Relaxed structures from a DFT study of these cases:
- the etch step (*Ge)(*GeH)(*Si)SiH + H2O2(g) → (*GeH)(*Si)SiH(OH) + *Ge(OH) (H2O2 breaking the Si-Ge back bond) on Si0.5Ge0.5(100)-(2×1), with one H on each dimer atom
- the etch step H2O2(g) → H2O (near the surface, with no covalent bond to it) + O (on the site's neighbour Ge and a further Ge), with the surface's Ge-Ge parted (the first reaction of H2O2 near the Si-Ge back bond of (*Ge)(*GeH)(*Si)SiH) on Si0.5Ge0.5(100)-(2×1), with one H on each dimer atom

They can include metastable forms, forms that only their symmetry keeps from distorting, and reference structures, such as a clean host or a free molecule. Many lattices were held, and may come from another functional. Learned potentials proposed many of the starting structures, and made any amorphous part.

A slab (28 Ge, 26 H, 2 O and 28 Si atoms), relaxed in r2SCAN+rVV10 with the first 32 atoms held:
84
Lattice="11.0667 0 0 0 11.0667 0 0 0 25" pbc="T T F"
H 3.598 0.842 6.015
H 9.121 0.841 6.005
H 4.704 1.916 6.021
H 10.257 1.954 6.036
H 0.807 3.582 6.037
H 6.372 3.599 6.016
H 1.93 4.685 6.029
H 7.483 4.721 6.046
H 9.133 6.326 6.044
H 3.584 6.371 6
H 4.724 7.489 6.036
H 10.237 7.505 6.044
H 0.831 9.102 6.049
H 6.342 9.119 6.042
H 1.928 10.234 6.016
H 7.467 10.225 6.018
Ge 2.767 0 6.959
Ge 8.3 0 6.959
Si 0 2.767 6.959
Ge 5.533 2.767 6.959
Ge 2.767 5.533 6.959
Si 8.3 5.533 6.959
Si 0 8.3 6.959
Si 5.533 8.3 6.959
Si 1.383 1.383 8.343
Ge 6.917 1.383 8.343
Si 4.15 4.15 8.343
Ge 9.683 4.15 8.343
Si 1.383 6.917 8.343
Si 6.917 6.917 8.343
Ge 4.15 9.683 8.343
Ge 9.683 9.683 8.343
Si 2.713 2.809 9.653
Si 0.045 5.515 9.698
Ge 5.527 5.55 9.708
Ge 2.749 8.291 9.742
Si 8.271 8.294 9.699
Si 5.564 11.045 9.73
Ge 0.004 0.028 9.779
Ge 8.328 2.725 9.81
Ge 4.071 1.385 10.994
Ge 9.708 6.917 11.022
Si 1.351 4.106 11.104
Si 6.93 4.219 11.075
Si 1.383 9.663 11.105
Ge 4.177 6.941 11.207
Ge 6.915 9.657 11.189
Si 9.723 1.39 11.255
Ge 5.567 2.744 12.322
Si 8.302 5.562 12.377
Si 2.758 11.036 12.38
Ge 2.763 5.451 12.513
Ge 0.133 8.177 12.482
Si 0.047 2.759 12.594
Si 5.544 8.303 12.672
Ge 8.366 11.03 12.654
Si 1.465 1.28 13.841
Ge 9.651 4.245 13.864
Si 7.006 6.836 13.869
Si 9.845 9.55 13.916
Si 4.078 9.771 13.861
Ge 6.818 1.452 13.973
Ge 1.624 6.668 14.447
Ge 3.888 4.433 14.542
Si 4.979 0.46 15.13
Si 0.524 10.581 15.094
Ge 3.226 2.157 15.237
Ge 7.786 3.342 15.174
Si 6.113 5.121 15.224
Si 10.519 6.005 15.248
Ge 8.826 7.771 15.154
Ge 2.308 8.899 15.244
O 2.781 5.553 15.475
H 5.365 0.04 16.507
H 0.15 11.026 16.468
H 8.206 2.961 16.611
H 5.983 5.595 16.631
H 8.37 8.157 16.578
H 2.722 2.265 16.697
H 10.624 5.51 16.653
H 2.801 8.784 16.703
H 3.262 6.002 17.136
O 3.609 6.293 18.004
H 3.082 5.814 18.649

A slab (28 Ge, 26 H, 2 O and 28 Si atoms), relaxed in r2SCAN+rVV10 with the first 32 atoms held:
84
Lattice="11.0667 0 0 0 11.0667 0 0 0 25" pbc="T T F"
H 3.598 0.842 6.015
H 9.121 0.841 6.005
H 4.704 1.916 6.021
H 10.257 1.954 6.036
H 0.807 3.582 6.037
H 6.372 3.599 6.016
H 1.93 4.685 6.029
H 7.483 4.721 6.046
H 9.133 6.326 6.044
H 3.584 6.371 6
H 4.724 7.489 6.036
H 10.237 7.505 6.044
H 0.831 9.102 6.049
H 6.342 9.119 6.042
H 1.928 10.234 6.016
H 7.467 10.225 6.018
Ge 2.767 0 6.959
Ge 8.3 0 6.959
Si 0 2.767 6.959
Ge 5.533 2.767 6.959
Ge 2.767 5.533 6.959
Si 8.3 5.533 6.959
Si 0 8.3 6.959
Si 5.533 8.3 6.959
Si 1.383 1.383 8.343
Ge 6.917 1.383 8.343
Si 4.15 4.15 8.343
Ge 9.683 4.15 8.343
Si 1.383 6.917 8.343
Si 6.917 6.917 8.343
Ge 4.15 9.683 8.343
Ge 9.683 9.683 8.343
Si 2.722 2.81 9.673
Si 0.055 5.512 9.705
Ge 5.532 5.534 9.725
Ge 2.752 8.279 9.746
Si 8.258 8.299 9.689
Si 5.551 11.046 9.718
Ge 0 0.043 9.765
Ge 8.335 2.738 9.793
Ge 4.114 1.382 10.986
Ge 9.669 6.899 10.992
Si 1.368 4.127 11.139
Si 6.936 4.164 11.065
Si 1.394 9.699 11.068
Si 9.721 1.398 11.238
Ge 4.16 6.917 11.23
Ge 6.905 9.661 11.174
Ge 5.536 2.772 12.366
Si 8.279 5.543 12.364
Ge 11.06 8.314 12.383
Si 2.768 11.053 12.364
Si 0.042 2.762 12.585
Ge 2.725 5.493 12.63
Ge 8.346 11.05 12.639
Si 5.532 8.307 12.652
Si 1.457 1.283 13.826
Si 6.993 6.844 13.849
Si 4.075 9.772 13.848
Ge 6.826 1.424 13.932
Ge 9.639 4.238 13.858
Si 9.783 9.604 13.929
Ge 4.22 4.066 13.95
Ge 1.296 6.983 13.963
Si 4.993 0.446 15.119
Si 6.079 5.063 15.09
Ge 8.802 7.775 15.145
Si 0.508 10.596 15.082
Ge 3.259 2.17 15.155
Ge 7.785 3.305 15.161
Si 10.531 6.041 15.158
Ge 2.266 8.88 15.153
H 5.355 0.038 16.508
H 5.733 5.471 16.494
O 2.861 5.6 16.496
H 0.161 11.02 16.471
H 2.829 2.511 16.601
H 8.161 2.968 16.622
H 3.825 5.6 16.624
H 10.852 5.623 16.552
H 8.366 8.149 16.579
H 2.677 8.569 16.606
O 2.414 6.088 17.793
H 2.025 5.279 18.153

A slab (28 Ge, 26 H, 2 O and 28 Si atoms), relaxed in r2SCAN+rVV10 with the first 32 atoms held:
84
Lattice="11.0667 0 0 0 11.0667 0 0 0 25" pbc="T T F"
H 3.598 0.842 6.015
H 9.121 0.841 6.005
H 4.704 1.916 6.021
H 10.257 1.954 6.036
H 0.807 3.582 6.037
H 6.372 3.599 6.016
H 1.93 4.685 6.029
H 7.483 4.721 6.046
H 9.133 6.326 6.044
H 3.584 6.371 6
H 4.724 7.489 6.036
H 10.237 7.505 6.044
H 0.831 9.102 6.049
H 6.342 9.119 6.042
H 1.928 10.234 6.016
H 7.467 10.225 6.018
Ge 2.767 0 6.959
Ge 8.3 0 6.959
Si 0 2.767 6.959
Ge 5.533 2.767 6.959
Ge 2.767 5.533 6.959
Si 8.3 5.533 6.959
Si 0 8.3 6.959
Si 5.533 8.3 6.959
Si 1.383 1.383 8.343
Ge 6.917 1.383 8.343
Si 4.15 4.15 8.343
Ge 9.683 4.15 8.343
Si 1.383 6.917 8.343
Si 6.917 6.917 8.343
Ge 4.15 9.683 8.343
Ge 9.683 9.683 8.343
Si 2.716 2.807 9.654
Si 0.046 5.513 9.698
Ge 5.53 5.547 9.708
Ge 2.751 8.289 9.74
Si 8.272 8.293 9.7
Si 5.566 11.043 9.729
Ge 0.006 0.027 9.78
Ge 8.329 2.724 9.809
Ge 4.076 1.383 10.994
Ge 9.707 6.911 11.021
Si 1.351 4.104 11.101
Si 6.93 4.213 11.077
Si 1.387 9.661 11.103
Ge 4.179 6.94 11.203
Ge 6.918 9.656 11.189
Si 9.724 1.389 11.254
Ge 5.562 2.746 12.328
Si 8.301 5.557 12.378
Si 2.761 11.033 12.378
Ge 2.763 5.452 12.505
Ge 0.13 8.178 12.476
Si 0.048 2.759 12.594
Si 5.545 8.301 12.669
Ge 8.368 11.029 12.655
Si 1.468 1.279 13.836
Ge 9.652 4.244 13.867
Si 7.006 6.835 13.868
Si 9.848 9.55 13.917
Si 4.08 9.768 13.859
Ge 6.821 1.45 13.975
Ge 1.624 6.666 14.443
Ge 3.894 4.425 14.526
Si 4.981 0.455 15.13
Si 0.528 10.58 15.092
Ge 3.23 2.154 15.233
Ge 7.787 3.341 15.177
Si 6.111 5.12 15.222
Si 10.52 6.005 15.249
Ge 8.825 7.771 15.153
Ge 2.311 8.896 15.242
O 2.778 5.543 15.459
H 5.361 0.034 16.509
H 0.154 11.03 16.465
H 8.206 2.961 16.614
H 5.974 5.597 16.628
H 8.366 8.156 16.576
H 2.723 2.269 16.691
H 10.628 5.514 16.655
H 2.806 8.778 16.701
H 3.208 5.982 17.134
O 3.496 6.273 18.022
H 3.001 5.717 18.63

A slab (28 Ge, 26 H, 2 O and 28 Si atoms), relaxed in r2SCAN+rVV10 with the first 32 atoms held:
84
Lattice="11.0667 0 0 0 11.0667 0 0 0 25" pbc="T T F"
H 3.598 0.842 6.015
H 9.121 0.841 6.005
H 4.704 1.916 6.021
H 10.257 1.954 6.036
H 0.807 3.582 6.037
H 6.372 3.599 6.016
H 1.93 4.685 6.029
H 7.483 4.721 6.046
H 9.133 6.326 6.044
H 3.584 6.371 6
H 4.724 7.489 6.036
H 10.237 7.505 6.044
H 0.831 9.102 6.049
H 6.342 9.119 6.042
H 1.928 10.234 6.016
H 7.467 10.225 6.018
Ge 2.767 0 6.959
Ge 8.3 0 6.959
Si 0 2.767 6.959
Ge 5.533 2.767 6.959
Ge 2.767 5.533 6.959
Si 8.3 5.533 6.959
Si 0 8.3 6.959
Si 5.533 8.3 6.959
Si 1.383 1.383 8.343
Ge 6.917 1.383 8.343
Si 4.15 4.15 8.343
Ge 9.683 4.15 8.343
Si 1.383 6.917 8.343
Si 6.917 6.917 8.343
Ge 4.15 9.683 8.343
Ge 9.683 9.683 8.343
Si 2.724 2.806 9.674
Si 0.055 5.511 9.705
Ge 5.531 5.538 9.728
Ge 2.754 8.28 9.746
Si 8.256 8.3 9.689
Si 5.549 11.046 9.72
Ge 0 0.045 9.765
Ge 8.331 2.743 9.791
Ge 4.113 1.381 10.993
Ge 9.666 6.897 10.99
Si 1.369 4.125 11.136
Si 6.934 4.167 11.068
Si 1.401 9.705 11.066
Si 9.715 1.398 11.234
Ge 4.163 6.927 11.234
Ge 6.902 9.66 11.176
Ge 5.528 2.782 12.371
Si 8.28 5.542 12.368
Ge 11.054 8.324 12.367
Si 2.774 11.049 12.376
Si 0.04 2.759 12.58
Ge 2.729 5.494 12.621
Ge 8.336 11.055 12.638
Si 5.535 8.309 12.667
Si 1.455 1.285 13.826
Ge 6.828 1.44 13.934
Ge 9.636 4.228 13.856
Si 6.984 6.828 13.858
Ge 1.292 6.99 13.936
Si 9.785 9.616 13.918
Si 4.079 9.77 13.874
Ge 4.226 4.088 13.96
Si 4.984 0.474 15.111
Si 6.068 5.07 15.135
Si 10.541 6.033 15.142
Ge 8.82 7.768 15.11
Si 0.505 10.597 15.083
Ge 3.248 2.193 15.15
Ge 7.78 3.318 15.168
Ge 2.258 8.876 15.154
O 5.543 8.338 16.435
H 5.345 0.131 16.523
H 5.736 5.456 16.534
H 10.868 5.646 16.545
H 0.149 11.017 16.471
H 2.823 2.527 16.598
H 8.195 2.969 16.616
H 8.402 8.135 16.565
H 6.494 8.207 16.595
H 2.636 8.53 16.608
H 4.974 9.725 17.574
O 5.109 8.778 17.749

A slab (28 Ge, 26 H, 2 O and 28 Si atoms), relaxed in r2SCAN+rVV10 with the first 32 atoms held:
84
Lattice="11.0667 0 0 0 11.0667 0 0 0 25" pbc="T T F"
H 3.598 0.842 6.015
H 9.121 0.841 6.005
H 4.704 1.916 6.021
H 10.257 1.954 6.036
H 0.807 3.582 6.037
H 6.372 3.599 6.016
H 1.93 4.685 6.029
H 7.483 4.721 6.046
H 9.133 6.326 6.044
H 3.584 6.371 6
H 4.724 7.489 6.036
H 10.237 7.505 6.044
H 0.831 9.102 6.049
H 6.342 9.119 6.042
H 1.928 10.234 6.016
H 7.467 10.225 6.018
Ge 2.767 0 6.959
Ge 8.3 0 6.959
Si 0 2.767 6.959
Ge 5.533 2.767 6.959
Ge 2.767 5.533 6.959
Si 8.3 5.533 6.959
Si 0 8.3 6.959
Si 5.533 8.3 6.959
Si 1.383 1.383 8.343
Ge 6.917 1.383 8.343
Si 4.15 4.15 8.343
Ge 9.683 4.15 8.343
Si 1.383 6.917 8.343
Si 6.917 6.917 8.343
Ge 4.15 9.683 8.343
Ge 9.683 9.683 8.343
Si 2.723 2.809 9.674
Si 0.054 5.512 9.705
Ge 5.531 5.535 9.729
Ge 2.753 8.28 9.747
Si 8.258 8.299 9.688
Si 5.549 11.047 9.718
Ge 11.064 0.046 9.765
Ge 8.331 2.743 9.794
Ge 4.116 1.386 10.989
Ge 9.666 6.899 10.992
Si 1.368 4.128 11.138
Si 6.934 4.167 11.072
Si 1.394 9.702 11.066
Si 9.717 1.402 11.238
Ge 4.157 6.919 11.233
Ge 6.906 9.664 11.173
Ge 5.533 2.775 12.376
Si 8.278 5.545 12.37
Ge 11.056 8.319 12.377
Si 2.767 11.057 12.362
Si 0.039 2.768 12.584
Ge 2.725 5.489 12.632
Ge 8.342 11.056 12.642
Si 5.537 8.304 12.651
Si 1.457 1.291 13.824
Si 4.086 9.78 13.839
Ge 6.827 1.43 13.943
Ge 9.638 4.243 13.866
Si 6.99 6.843 13.857
Si 9.778 9.607 13.923
Ge 4.219 4.07 13.962
Ge 1.283 6.974 13.954
Si 4.991 0.451 15.124
Si 6.075 5.065 15.109
Ge 8.801 7.781 15.143
Ge 2.254 8.891 15.111
Si 0.498 10.607 15.074
Ge 3.254 2.172 15.163
Ge 7.787 3.311 15.17
Si 10.526 6.045 15.172
H 5.338 0.025 16.512
H 5.731 5.47 16.513
H 0.166 11.012 16.471
H 2.824 2.505 16.606
H 8.185 2.977 16.625
O 2.771 5.555 16.561
H 10.861 5.643 16.565
H 8.36 8.164 16.574
H 2.665 8.612 16.587
H 3.712 5.394 16.739
H 2.32 7.106 17.531
O 2.357 6.174 17.809

A slab (28 Ge, 26 H, 2 O and 28 Si atoms), relaxed in r2SCAN+rVV10 with the first 32 atoms held:
84
Lattice="11.0667 0 0 0 11.0667 0 0 0 25" pbc="T T F"
H 3.598 0.842 6.015
H 9.121 0.841 6.005
H 4.704 1.916 6.021
H 10.257 1.954 6.036
H 0.807 3.582 6.037
H 6.372 3.599 6.016
H 1.93 4.685 6.029
H 7.483 4.721 6.046
H 9.133 6.326 6.044
H 3.584 6.371 6
H 4.724 7.489 6.036
H 10.237 7.505 6.044
H 0.831 9.102 6.049
H 6.342 9.119 6.042
H 1.928 10.234 6.016
H 7.467 10.225 6.018
Ge 2.767 0 6.959
Ge 8.3 0 6.959
Si 0 2.767 6.959
Ge 5.533 2.767 6.959
Ge 2.767 5.533 6.959
Si 8.3 5.533 6.959
Si 0 8.3 6.959
Si 5.533 8.3 6.959
Si 1.383 1.383 8.343
Ge 6.917 1.383 8.343
Si 4.15 4.15 8.343
Ge 9.683 4.15 8.343
Si 1.383 6.917 8.343
Si 6.917 6.917 8.343
Ge 4.15 9.683 8.343
Ge 9.683 9.683 8.343
Si 2.724 2.808 9.675
Si 0.055 5.511 9.705
Ge 5.533 5.532 9.728
Ge 2.753 8.278 9.745
Si 8.257 8.301 9.69
Si 5.549 11.048 9.72
Ge 11.063 0.047 9.765
Ge 8.331 2.742 9.793
Ge 4.117 1.387 10.996
Ge 9.665 6.896 10.991
Si 1.369 4.125 11.138
Si 6.934 4.164 11.073
Si 1.395 9.702 11.062
Si 9.713 1.4 11.238
Ge 4.162 6.92 11.229
Ge 6.906 9.667 11.177
Ge 5.538 2.774 12.386
Si 8.278 5.543 12.368
Ge 11.05 8.324 12.371
Si 2.767 11.052 12.363
Si 0.032 2.767 12.582
Ge 2.729 5.489 12.626
Si 5.537 8.306 12.651
Ge 8.337 11.062 12.651
Si 1.442 1.278 13.818
Si 4.082 9.776 13.844
Ge 9.626 4.231 13.866
Si 6.985 6.835 13.852
Ge 1.286 6.986 13.94
Si 9.777 9.607 13.925
Ge 6.83 1.439 13.965
Ge 4.23 4.083 13.968
Si 4.994 0.442 15.13
Ge 3.253 2.162 15.13
Si 6.07 5.083 15.136
Si 10.523 6.046 15.146
Ge 8.794 7.779 15.136
Ge 2.266 8.879 15.137
Si 0.503 10.591 15.082
Ge 7.778 3.326 15.198
H 5.319 0.021 16.521
H 5.718 5.526 16.516
H 10.866 5.65 16.544
H 0.162 11.014 16.473
H 2.808 2.499 16.586
H 8.215 2.991 16.639
H 8.365 8.151 16.573
H 2.67 8.543 16.591
H 4.516 2.841 17.58
O 5.474 2.98 17.67
O 5.828 1.848 18.513
H 6.08 2.315 19.322

A slab (28 Ge, 26 H, 2 O and 28 Si atoms), relaxed in r2SCAN+rVV10 with the first 32 atoms held:
84
Lattice="11.0667 0 0 0 11.0667 0 0 0 25" pbc="T T F"
H 3.598 0.842 6.015
H 9.121 0.841 6.005
H 4.704 1.916 6.021
H 10.257 1.954 6.036
H 0.807 3.582 6.037
H 6.372 3.599 6.016
H 1.93 4.685 6.029
H 7.483 4.721 6.046
H 9.133 6.326 6.044
H 3.584 6.371 6
H 4.724 7.489 6.036
H 10.237 7.505 6.044
H 0.831 9.102 6.049
H 6.342 9.119 6.042
H 1.928 10.234 6.016
H 7.467 10.225 6.018
Ge 2.767 0 6.959
Ge 8.3 0 6.959
Si 0 2.767 6.959
Ge 5.533 2.767 6.959
Ge 2.767 5.533 6.959
Si 8.3 5.533 6.959
Si 0 8.3 6.959
Si 5.533 8.3 6.959
Si 1.383 1.383 8.343
Ge 6.917 1.383 8.343
Si 4.15 4.15 8.343
Ge 9.683 4.15 8.343
Si 1.383 6.917 8.343
Si 6.917 6.917 8.343
Ge 4.15 9.683 8.343
Ge 9.683 9.683 8.343
Si 2.723 2.808 9.675
Si 0.054 5.512 9.706
Ge 5.529 5.536 9.728
Ge 2.752 8.28 9.746
Si 8.257 8.3 9.69
Si 5.55 11.046 9.719
Ge -0.001 0.045 9.764
Ge 8.332 2.743 9.792
Ge 4.116 1.385 10.991
Ge 9.667 6.899 10.993
Si 1.369 4.127 11.139
Si 6.933 4.166 11.067
Si 1.396 9.702 11.066
Si 9.717 1.399 11.235
Ge 4.155 6.919 11.233
Ge 6.905 9.663 11.176
Ge 5.537 2.774 12.374
Si 8.275 5.545 12.365
Ge 11.058 8.32 12.377
Si 2.768 11.054 12.366
Si 0.04 2.762 12.583
Ge 2.725 5.489 12.633
Ge 8.344 11.057 12.642
Si 5.532 8.305 12.652
Si 1.453 1.281 13.829
Si 4.077 9.771 13.848
Ge 6.833 1.434 13.943
Ge 9.628 4.229 13.856
Si 6.983 6.838 13.854
Si 9.784 9.611 13.922
Ge 4.233 4.082 13.959
Ge 1.294 6.986 13.955
Si 5.004 0.44 15.121
Ge 3.27 2.164 15.14
Si 6.069 5.08 15.131
Si 10.51 6.055 15.128
Ge 8.788 7.791 15.131
Si 0.51 10.591 15.086
Ge 7.775 3.322 15.175
Ge 2.269 8.876 15.153
H 5.349 0.034 16.514
O 2.736 5.496 16.484
H 5.739 5.488 16.525
H 10.798 5.65 16.543
H 0.158 11.013 16.474
H 2.843 2.507 16.597
H 8.19 2.979 16.624
H 8.373 8.152 16.575
H 2.677 8.541 16.601
H 2.866 4.56 16.709
H 1.249 6.078 17.486
O 2.187 6.005 17.731

A slab (28 Ge, 26 H, 2 O and 28 Si atoms), relaxed in r2SCAN+rVV10 with the first 32 atoms held:
84
Lattice="11.0667 0 0 0 11.0667 0 0 0 25" pbc="T T F"
H 3.598 0.842 6.015
H 9.121 0.841 6.005
H 4.704 1.916 6.021
H 10.257 1.954 6.036
H 0.807 3.582 6.037
H 6.372 3.599 6.016
H 1.93 4.685 6.029
H 7.483 4.721 6.046
H 9.133 6.326 6.044
H 3.584 6.371 6
H 4.724 7.489 6.036
H 10.237 7.505 6.044
H 0.831 9.102 6.049
H 6.342 9.119 6.042
H 1.928 10.234 6.016
H 7.467 10.225 6.018
Ge 2.767 0 6.959
Ge 8.3 0 6.959
Si 0 2.767 6.959
Ge 5.533 2.767 6.959
Ge 2.767 5.533 6.959
Si 8.3 5.533 6.959
Si 0 8.3 6.959
Si 5.533 8.3 6.959
Si 1.383 1.383 8.343
Ge 6.917 1.383 8.343
Si 4.15 4.15 8.343
Ge 9.683 4.15 8.343
Si 1.383 6.917 8.343
Si 6.917 6.917 8.343
Ge 4.15 9.683 8.343
Ge 9.683 9.683 8.343
Si 2.727 2.808 9.674
Si 0.034 5.521 9.697
Ge 5.537 5.529 9.728
Ge 2.766 8.273 9.74
Si 8.257 8.294 9.694
Si 5.552 11.044 9.73
Ge 11.062 0.05 9.764
Ge 8.33 2.752 9.792
Ge 4.132 1.405 11.009
Ge 9.657 6.894 11.013
Si 1.41 9.702 11.042
Si 1.333 4.116 11.103
Si 6.963 4.199 11.082
Si 9.704 1.405 11.233
Ge 4.179 6.918 11.233
Ge 6.9 9.64 11.188
Ge 5.616 2.776 12.395
Si 8.282 5.554 12.431
Ge 0.004 8.333 12.354
Si 2.78 11.043 12.353
Si 0.022 2.772 12.585
Ge 2.662 5.514 12.559
Ge 8.332 11.056 12.629
Si 5.558 8.267 12.696
Si 1.422 1.245 13.791
Ge 4.024 3.927 13.809
Si 4.08 9.753 13.839
Ge 9.626 4.213 13.91
Ge 1.273 6.984 13.941
Si 9.813 9.646 13.883
Ge 6.85 1.415 13.986
Si 7.034 6.853 13.953
Si 4.986 0.422 15.118
Ge 3.197 2.079 15.138
Ge 8.863 7.865 15.11
Ge 2.264 8.871 15.132
Si 0.508 10.587 15.07
O 4.871 4.943 15.176
Si 10.517 6.068 15.161
Ge 7.825 3.231 15.276
Si 6.665 5.323 15.76
H 4.321 4.981 15.974
H 8.043 5.692 16.36
H 5.315 0.02 16.517
H 2.794 2.57 16.548
H 8.447 8.264 16.544
H 0.157 11.021 16.454
H 8.463 2.691 16.583
H 10.889 5.703 16.559
H 2.669 8.529 16.585
O 5.839 5.627 17.193
H 6.431 5.909 17.895

A slab (28 Ge, 26 H, 2 O and 28 Si atoms), relaxed in r2SCAN+rVV10 with the first 32 atoms held:
84
Lattice="11.0667 0 0 0 11.0667 0 0 0 25" pbc="T T F"
H 3.598 0.842 6.015
H 9.121 0.841 6.005
H 4.704 1.916 6.021
H 10.257 1.954 6.036
H 0.807 3.582 6.037
H 6.372 3.599 6.016
H 1.93 4.685 6.029
H 7.483 4.721 6.046
H 9.133 6.326 6.044
H 3.584 6.371 6
H 4.724 7.489 6.036
H 10.237 7.505 6.044
H 0.831 9.102 6.049
H 6.342 9.119 6.042
H 1.928 10.234 6.016
H 7.467 10.225 6.018
Ge 2.767 0 6.959
Ge 8.3 0 6.959
Si 0 2.767 6.959
Ge 5.533 2.767 6.959
Ge 2.767 5.533 6.959
Si 8.3 5.533 6.959
Si 0 8.3 6.959
Si 5.533 8.3 6.959
Si 1.383 1.383 8.343
Ge 6.917 1.383 8.343
Si 4.15 4.15 8.343
Ge 9.683 4.15 8.343
Si 1.383 6.917 8.343
Si 6.917 6.917 8.343
Ge 4.15 9.683 8.343
Ge 9.683 9.683 8.343
Si 2.736 2.797 9.665
Si 0.014 5.527 9.681
Ge 5.546 5.528 9.727
Ge 2.775 8.271 9.744
Si 8.255 8.295 9.699
Si 5.552 11.041 9.744
Ge 11.064 0.05 9.762
Ge 8.329 2.752 9.796
Ge 4.149 1.42 11.027
Si 1.301 4.098 11.043
Ge 9.65 6.896 11.021
Si 1.424 9.711 11.036
Si 6.964 4.199 11.092
Si 9.703 1.399 11.232
Ge 4.186 6.903 11.239
Ge 6.902 9.626 11.214
Ge 0.003 8.352 12.336
Ge 5.577 2.845 12.432
Si 8.297 5.534 12.449
Si 2.803 11.039 12.353
Ge 2.606 5.486 12.472
Ge 8.322 0.008 12.645
Si 0.051 2.75 12.563
Si 5.572 8.228 12.748
Si 1.454 1.243 13.792
Ge 3.924 3.984 13.829
Ge 9.692 4.204 13.893
Ge 1.297 6.997 13.888
Si 9.826 9.664 13.876
Si 4.107 9.763 13.854
Ge 6.837 1.462 13.983
Si 7.09 6.801 14.034
H 4.347 6.1 14.762
Si 4.996 0.447 15.136
O 4.468 5.2 15.091
Si 10.584 6.068 15.139
Ge 8.93 7.874 15.117
Ge 2.275 8.872 15.119
Si 0.523 10.593 15.066
Ge 3.203 2.1 15.165
Ge 7.957 3.176 15.296
Si 7.005 5.311 15.958
H 5.332 0.038 16.53
H 8.628 2.558 16.549
H 10.97 5.699 16.531
H 0.176 11.018 16.453
H 2.76 2.533 16.577
H 8.537 8.264 16.559
H 2.661 8.495 16.568
H 8.256 5.73 16.662
H 5.032 5.273 16.879
O 5.935 5.42 17.195
